Formula; Symmetry; Case; Method; Formation energy per atom [eV/atom]; experiment
Fe1 Ir1 O4; No. 109; -; HSE06; -1.08; -
Ag5 Ga3 Mg2; No. 15; -; r2SCAN; -0.07; -
Sc1 Se2; No. 12; -; r2SCAN; -1.58; -
Al1 Cu1 O1 Se1; No. 129; -; r2SCAN; -1.43; -
N2 O5 S3; No. 14; -; r2SCAN+rVV10; -0.60; -
Cu6 Mo1 O8; No. 200; -; r2SCAN; -0.93; -
Ca3 O8 Ta2; No. 88; -; HSE06; -3.13; -
cesium tetrabromomercurate(II); No. 62; -; r2SCAN; -1.45; -
La2 O1; No. 166; -; r2SCAN; -1.89; -
N5 Zr4; No. 12; -; r2SCAN; -1.84; -
Cs1 S8 Sn4; No. 166; -; r2SCAN+rVV10; -0.65; -
Pt3 Si2 Tm1; No. 12; -; r2SCAN; -1.10; -
Ca5 Mn1 O6; No. 12; -; r2SCAN; -2.98; -
Al1 Co2 Fe2 Ni1; No. 164; -; r2SCAN; -0.30; -
O8 Sr6 V1; No. 225; -; r2SCAN; -2.91; -
Ca1 Cr8 F48 Mg3; No. 2; -; r2SCAN+U+rVV10; -2.62; -
Sb2 Se1; No. 164; -; rev-vdW-DF2; -0.14; -
cubic SrMoO3; Pm-3m; -; r2SCAN; -2.64; formation enthalpy -306 kcal/mol, or -2.65 eV/atom (298 K)
Al2 Fe3 Si4; No. 63; -; r2SCAN; -0.25; -
Cl6 Mg1 Zr1; No. 163; -; r2SCAN+rVV10; -2.20; -
Hf2 Mo1 O6; No. 14; treated as non-magnetic; r2SCAN+rVV10; -3.18; -
B4 Mn3 W1; No. 6; -; r2SCAN; -0.44; -
Ge3 La1 Pt5; No. 36; -; PBEsol; -0.69; -
ZrOs; Pm-3m; -; LDA; -0.53; -
Cd1 Cu2 Ge1 S3 Te1; No. 8; -; r2SCAN; -0.42; -
NpCoPt; Imma; -; r2SCAN; -0.54; -
Ba1 Pt1; No. 194; -; r2SCAN; -0.85; -
antiperovskite trisodium oxybromide; -; -; r2SCAN; -1.56; -
ilmenite-type magnesium metastannate; No. 148; -; r2SCANh; -2.31; -
Lu2 O13 Te5; No. 2; -; r2SCAN+D4; -1.88; -
ordered Hg0.2Cd0.8S; No. 160; -; r2SCAN; -0.69; -
Cu1 Hf7 Pd16 Sn8; No. 225; -; r2SCAN; -0.66; -